First-principles data

trigonal Mg3Nb6O11 (P-3m1), substitutional P on the O site (P_O) (next to 1 Mg and 3 Nb), 1 of 22 replaced by r2SCAN meta-GGA => lattice constant a 6.088 Å, lattice constant c 7.590 Å, mean distance from the doped site to its 4 nearest neighbours 2.422 Å, change in volume per atom 2.983 %
Mg5Sc3 (Cmmm) by r2SCAN meta-GGA => lattice constant a 7.344 Å, lattice constant b 10.05 Å, lattice constant c 4.990 Å
orthorhombic BaScAgS2Se (Cmcm), substitutional Cd on the Ag site (Cd_Ag), 1 of 6 replaced by r2SCAN meta-GGA => lattice constant a 4.060 Å, lattice constant b 13.94 Å, lattice constant c 10.28 Å, mean distance from the doped site to its 4 nearest neighbours 2.510 Å, change in volume per atom 0.869 %
monoclinic NiAgCuAl4 (Pm) by DFT (PBEsol) (remark: doubtful: the k-mesh, or the interpolation on it, may be too coarse) => lattice constant a 4.878 Å, lattice constant b 2.819 Å
trigonal tantalum diboride (P-3m1), substitutional Ba on the Ta site (Ba_Ta), 1 of 18 replaced by r2SCAN meta-GGA => lattice constant a 3.099 Å, lattice constant c 3.403 Å, mean distance from the doped site to its 12 nearest neighbours 2.583 Å, change in volume per atom 3.466 %
tetragonal Sr2Pd2Ag (P4/mbm), substitutional In on the Pd site (In_Pd), 1 of 12 replaced by r2SCAN meta-GGA => lattice constant a 7.647 Å, lattice constant c 4.326 Å, mean distance from the doped site to its 9 nearest neighbours 3.171 Å, change in volume per atom 2.451 %
cubic Si8C7Ge (F-43m), substitutional B on the C site (B_C) (site 2 of 2), 1 of 28 replaced by r2SCAN meta-GGA => lattice constant a 9.046 Å, mean distance from the doped site to its 4 nearest neighbours 1.971 Å, change in volume per atom 0.572 %
tetragonal gadolinium vanadate (I41/amd), substitutional Er on the Gd site (Er_Gd), 1 of 6 replaced by DFT (PBEsol) => lattice constant a 7.171 Å, lattice constant c 6.278 Å, mean distance from the doped site to its 8 nearest neighbours 2.358 Å, change in volume per atom -0.696 %
trigonal Ba3Au2Zn2As4 (P-3m1), substitutional Co on the Au site (Co_Au), 1 of 6 replaced by r2SCAN meta-GGA => lattice constant a 4.445 Å, lattice constant c 16.72 Å, mean distance from the doped site to its 3 nearest neighbours 2.383 Å, change in volume per atom -1.233 %
In7GaAs8 (I-4m2) by r2SCAN meta-GGA => lattice constant a 8.572 Å, lattice constant c 12.09 Å
trigonal ordered K1.5Na1.5Bi (P3m1) by HSE06 hybrid DFT => lattice constant a 5.660 Å, lattice constant c 10.87 Å, density 3.327 g/cm³, mean distance to the nearest neighbour 3.403 Å, shortest distance between two atoms 3.268 Å
orthorhombic Cu2CdSnS2Se2 (Fmm2), substitutional I on the Se site (I_Se), 1 of 8 replaced by r2SCAN meta-GGA => lattice constant a 8.133 Å, lattice constant b 8.108 Å, lattice constant c 11.37 Å, mean distance from the doped site to its 4 nearest neighbours 2.855 Å, change in volume per atom 2.700 %